r²SCAN-L predicts that orthorhombic CoRhSiTi (space group Cmmm, no. 65) (+1% (001) biaxial strain) has an average DOS within approximately ±0.4 eV of the Fermi level of 0.638 states/eV per atom.